HSE06 + transition-state theory with r²SCAN prefactors run on interstitial H in amorphous In-Zn oxide (In:Zn = 5:1), mean over sites (remark: a learned potential made the glass; not checked against measurements) finished: log10 of the intersite proton jump rate in Hz at 100 °C, lowest-barrier hop between O sites, charge state +1 = 5.1, log10 of the intersite proton jump rate in Hz at 250 °C, lowest-barrier hop between O sites, charge state +1 = 7.3, log10 of the intersite proton jump rate in Hz at 400 °C, lowest-barrier hop between O sites, charge state +1 = 8.6